Calculated properties

rev-vdW-DF2 gives O2 adsorbed on Rh(111) precovered with 4.0 Cl per nm² (1.01 nm² cell) (remark: this method missed its lab check on clean surfaces) an adsorption energy E_ads (negative = bound) of -1.56 eV.

LC-ωPBE-D3(BJ)/SMD//B3LYP-D4 gives F⁻-induced Si–N bond scission in Si(OH)F₂-NHSiH₃ (a cluster representing silicon nitride) in water (3 additional explicit H₂O, etchant at 1 mol L⁻¹, alternative pathway (associative) rather than the lowest found) (remark: this method missed its lab check; ωB97M-V's Si-N barriers are far below those from measured etch rates) a ΔG‡ at 25 °C (maximum rise in G from the reactants or any prior minimum) of 63.0 kJ/mol.

DFT-r2SCAN predicts that the hcp Ru(0001)/CsCl-type RuAl(110) interface (bottom-up, matched 10:5 in-plane cells, ≤ 2.5% lattice strain, aligned close-packed directions) (remark: an idealized interface) has a d_⊥ between lower Ru and upper RuAl of 2.23 Å, a shortest Ru-Al distance between the lower Ru and the upper RuAl of 2.62 Å and a shortest Ru-Ru distance (between the lower Ru and the upper RuAl) of 2.55 Å.

harmonic transition-state theory on rev-vdW-DF2 gives the reaction H2* → 2 H* on Al/Sc-terminated Al3Sc(111) precovered with 13.8 N per nm² (slab cell with a surface area of 1.16 nm²) (remark: this method missed its lab check on clean surfaces' barriers; the surface itself rearranges; the layer rearranges into a lower form than its reference; counts from the reactant's rearranged layer; the layer is metastable) a log10 of the forward rate constant in s⁻¹ at 200 °C of 3.1, a log10 of the forward rate constant in s⁻¹ at 300 °C of 4.3, a log10 of the forward rate constant in s⁻¹ at 400 °C of 5.1 and a log₁₀(k_−1/s⁻¹), reverse step, per site with θ = 1 for each reacting adsorbate, T = 300 °C of -6.0.

RPBE on r²SCAN geometries predicts that an Ru atom inserted into amorphous Ru₅₀Ti₅₀ (initial guess: largest voids, structure relaxed, mean across sites) (remark: not checked against measurements; a learned potential made the glass; some hops don't start from their lowest state; the glass settled further at some sites; some hops end in hardly any well) has a transition-state solution energy for the easiest hop, relative to bulk ruthenium of 0.67 eV.

optB86b-vdW predicts that a 5-layer stack of MoS2 in AbA BcB CbC AcA CbC stacking (stacking notation starts at the bottom, capitals mark anions) (remark: not checked against measurements) has an out-of-plane distance between the interfacial atomic planes of layers 1 and 2 from the bottom of 3.037 Å, an out-of-plane distance between the interfacial atomic planes of layers 2 and 3 from the bottom of 3.058 Å, an out-of-plane distance between the interfacial atomic planes of layers 3 and 4 from the bottom of 3.037 Å and an out-of-plane distance between the interfacial atomic planes of layers 4 and 5 from the bottom of 3.038 Å.

r²SCAN on r²SCAN+rVV10 geometries gives an O atom (in a molecule with no bond to the surface; bonded to H and P) of intact adsorbed BuPO3H2 on amorphous SiO₂ with 4.1 OH groups/nm² (surface coverage 0.69 nm⁻²) (remark: one small patch, and a learned potential made the glass; the surface is metastable, as it has a lower form) a ground-state q_Bader(O) of -1.41 e, a Bader charge on core-ionised O, counting the hole's positive charge of -0.84 e and an adsorbate's uptake of Bader electrons in response to core ionisation (overstates the charge transfer) of 0.07.

r²SCAN-D4//ωB97X-D3(BJ) predicts that the gas-phase dissociation SnMe3(OCH2CF3) → SnMe2(OCH2CF3) + CH3 (remark: not checked against measurements) has a bond dissociation energy at 0 K of 2.65 eV.

RPBE//rev-vdW-DF2 predicts that CH₂NH on Si-terminated NbSi₂(101̄2) (remark: the same calculation in rev-vdW-DF2 missed its lab check on binding energies) has a harmonic Gibbs free energy of adsorption at 10 Pa and 200 °C of 0.24 eV, a harmonic Gibbs free energy of adsorption at 10 Pa and 300 °C of 0.51 eV and a harmonic Gibbs free energy of adsorption at 10 Pa and 400 °C of 0.78 eV.

transition-state theory on optB88-vdW//r²SCAN+rVV10 predicts that the reaction AlCl3 → AlCl2* + Cl* at a full inhibitor layer of (dimethylamino)trimethylsilane (bound by SiMe3(NMe2) → SiC5H14N* + ½ H2; 2.0 per nm²) on bare tungsten(110) (in-plane cell area 1.48 nm², pressure of the gas 10 Pa) (remark: not checked against measurements; from a constrained structure, not a true saddle; other bonds change too; the inhibitors move aside, over an unknown barrier; the top may be a constrained point on the way into the layer; with estimated vibrations) has a log10(k_−1/s⁻¹) for the reverse step at 250 °C of 1.1.

r²SCAN-D4//ωB97X-D3(BJ) gives the gas-phase dissociative ionization e⁻ + BMe2(NHMe) → BMe2⁺ + NHMe + 2 e⁻ (remark: not checked against measurements) a 0 K thermochemical threshold energy of 11.32 eV.

r²SCAN+rVV10//rev-vdW-DF2 predicts that the reaction SiClF2* → SiClF* + F* on Ru/Si-terminated CsCl-type RuSi(110) (remark: the same calculation in rev-vdW-DF2 missed its lab check) has an energy barrier for the surface reaction from the adsorbed initial state of 1.33 eV.

PBE0-D3(BJ)//ωB97X-D3(BJ) predicts that gaseous Co(NMe2) (name: (dimethylamido)cobalt) (remark: not checked against measurements) has an anion vertical electron detachment energy (VEDE) of 1.11 eV.

LAK gives Y₅Ge₃ (space group P6₃/mcm) (relaxed using the r2SCAN functional) a v_F (Fermi-surface average) of 2.43 ×10⁵ m/s.

PBE0-D3(BJ)/SMD//B3LYP-D4 predicts that the Ti-N bond-breaking reaction in wet etching of an oxidized titanium nitride surface (modeled as the cluster Ti(OH)₃-NHTi(OH)₃) by aqueous NH₃ (3 additional explicit H₂O, etchant at 1 mol L⁻¹, path starting with binding of the new group at the metal center) (remark: this method missed its lab check; the metal has fewer neighbors than in many solids, so may react far more easily than its film; the metal may hold too few waters; ωB97M-V's barriers on metals are below measured ones; forms with a further bridge, which can be much lower, were left out) has a ΔG‡ at 25 °C (maximum rise in G from the reactants or any prior minimum) of 42.8 kJ/mol and a log10(k_Eyring/s⁻¹) per bond at 25 °C with 1 mol/L etchant of 5.3.

r²SCAN-D4/SMD//B3LYP-D4 with no outer waters gives the aqueous conversion of [La(C6H4O2)(H2O)7]⁺ (capped square antiprismatic, singlet, ligand bound by 2 phenolic O) to [La(C6H4O2)(H2O)5]⁺ (capped octahedral, singlet, ligand bound by 2 phenolic O) (balanced by liquid water; ligand, in any protonation state: catecholate) (remark: not checked against measurements) a ΔG°(25 °C) of 4.4 kJ/mol.

B2GP-PLYP-D3(BJ)//ωB97X-D3(BJ) gives electron-impact ion-pair formation from gas-phase CF₃SF₅ producing SF₅⁻ and CF₃⁺ (parent molecule: trifluoromethylsulfur pentafluoride) (remark: not checked against measurements) a 0 K thermochemical threshold energy of 7.65 eV.

DFT-r2SCAN predicts that an O atom (bonded to 1 In, 1 Ga and 1 Zn; to 1 In, 1 Ga and 2 Zn without the defect; 2.58 Å from the defect) at an O vacancy holding one H (charge -1; as H on metal; the missing O was bonded to 3 In and 1 Zn; nearest metals In at 2.1 Å, Zn at 2.3 Å, In at 2.5 Å, In at 2.8 Å and Ga at 3.0 Å) in amorphous InGaZnO4 (remark: such values missed their lab check; a learned potential made the glass; it may ionize in a larger cell; metals trap two of the electrons, and in HSE06 such forms are almost never as stable as charge +1; includes a lasting rearrangement of the glass) has a C_Q(¹⁷O) of 5.10 MHz and an EFG asymmetry parameter η of 0.43.

r²SCAN with semicore states predicts that an In atom (bonded to 6 O at 2.08 to 2.37 Å) in amorphous In2O3 (defect-free, quenched sample 2) (remark: such values missed their lab check, which had only other elements; a learned potential made the glass) has a ¹¹⁵In quadrupolar coupling constant C_Q of -260 MHz.

ωB97M-V//ωB97X-D3(BJ) predicts that the gas-phase ion-pair formation e⁻ + PbS → Pb⁺ + S⁻ + e⁻ (remark: not checked against measurements) has a 0 K thermochemical threshold energy of 8.52 eV.

r²SCAN with spin–orbit coupling + Boltzmann transport with a constant relaxation time predicts that YB₂C₂ (space group P4/mbm) (relaxed using the r2SCAN functional) (remark: the same calculation in r2SCAN missed its lab check on Hall coefficients for a constant mean free path) has an initial slope dρ_H/dB of the ordinary Hall resistivity for B ∥ a at 295 K (negative if electron-like) of -2.43 ×10⁻¹⁰ m³/C, a R_H (ordinary, B → 0, B ∥ c, T = 295 K, negative if electron-like) of -2.95 ×10⁻¹⁰ m³/C and an orientationally averaged weak-field ordinary Hall coefficient at 295 K of -2.60 ×10⁻¹⁰ m³/C.

ωB97M-V/SMD//B3LYP-D4 predicts that the aqueous cleavage of the Ge-Si bond of Ge(SiH3)(OH)2-SiH3 (a cluster model of SiGe) by F⁻ with NH4⁺ (3 further explicit waters, etchant at 1 mol/L, its parts already together, associative path) (remark: this method missed its lab check; ωB97M-V's barriers for Ge and SiGe are far above those from measured etch rates) has a gas-phase electronic energy component of the Gibbs free energy of activation at 25 °C of 35.1 kJ/mol, an implicit solvation contribution to the free energy barrier at 25 °C of 55.2 kJ/mol, a ZPE part of the Gibbs barrier (25 °C) of -9.1 kJ/mol, a ΔH‡_thermal (25 °C, excl. ZPE) of -1.6 kJ/mol and a −TΔ‡S (25 °C) of 56.2 kJ/mol.

LAK on r²SCAN geometries gives an O atom (bonded to 2 In and 1 Ga at 1.91 to 2.19 Å) in amorphous In-Ga oxide (In:Ga = 3:1) (defect-free, quenched sample 1) (remark: such values missed their lab check; a learned potential made the glass; the sign means little, as η is near 1) a C_Q(¹⁷O) of -3.72 MHz.

DFT (LDA) predicts that ZrO₂:(Nb,N) in the polar Pca2₁ phase, 6.25% cation-site Nb and 3.12% anion-site N (unstressed, disorder represented by a single Zr₃₀Nb₂O₆₂N₂ quasirandom cell) has an orientationally averaged static dielectric constant, clamped cell of 25.7, a static relative permittivity ε_r along the long axis a at constant strain of 21.8, a constant-strain static dielectric constant, b-axis component of 28.0 and a static dielectric constant along the polar c axis at fixed strain of 27.4.

PBE0-D3(BJ)//ωB97X-D3(BJ) predicts that the gas-phase ion-pair formation e⁻ + InEt2 → InEt⁺ + C2H5⁻ + e⁻ (remark: not checked against measurements) has a 0 K thermochemical threshold energy of 8.14 eV.

ωB97M(2)//PBE0-D3(BJ) predicts that the gas-phase reaction Al(C2H5)I2 → AlI2 + C2H5 (remark: not checked against measurements) has an enthalpy change for the reaction at 298 K of 317.7 kJ/mol.

rev-vdW-DF2//r²SCAN+rVV10 predicts that the reaction La* + 3 F* + 2 Si(CH3)3(OCH3)(g) → La vacancy + LaF(OCH3)2(g) + 2 SiF(CH3)3(g) at a top La atom (originally bonded to 9 F) on (0001) surface of LaF₃ (1.33 nm² slab cell) (remark: r2SCAN+rVV10 missed its lab check on which materials etch) has a ΔE_rxn per atom removed (overall reaction) of 5.55 eV.

HSE06 (partly with r²SCAN force constants) + T-matrix and Boltzmann transport gives C on the P site in zinc-blende GaP (1E20 defects/cc, defect charge -1, free-carrier scattering off) (remark: the same calculation in r2SCAN missed its lab check on dopants that give free carriers) a phonon thermal conductivity at room temperature with the defect's mass mismatch but unchanged force constants of 106 W/m·K.

ωB97M(2)//PBE0-D3(BJ) predicts that the gas-phase reaction Al(OtBu)3 + H2O → Al(OH)(OtBu)2 + tBuOH (remark: not checked against measurements) has a ΔH(298 K) of reaction of 4.0 kJ/mol.

DFT-PBEsol gives amorphous solid Ta₆₀Si₁₅N₂₅ (rapidly cooled from the liquid state) (remark: a learned potential made the glass) a mass density of 13.5 g/cm³.

DFT-r2SCAN predicts that substitutional F at the O site in a-InGaZnO with In:Ga:Zn = 1:3:2 (on a threefold O site with Ga (1.84, 1.85 Å) and Zn (1.99 Å) neighbors in the defect-free host, Fermi energy at the conduction band edge, with respect to ½F₂ and ½O₂) (remark: a learned potential made the glass; not checked against measurements; one site in one model; the ion has left its site, so it's more like an interstitial near a neutral vacancy) has a defect formation energy E^f[X^q] for q = -1 of 0.53 eV.

r²SCAN+rVV10//rev-vdW-DF2 predicts that hydrogen atom transfer from adsorbed cyclo[CH₂CH₂CHCHCH] to the Co/Si-terminated CoSi₂(110) surface to leave adsorbed cyclopentadiene (remark: the same calculation in rev-vdW-DF2 missed its lab check; the barrier may be too low, as DFT didn't follow the whole path) has an energy barrier for the surface reaction from the adsorbed initial state of 0.40 eV.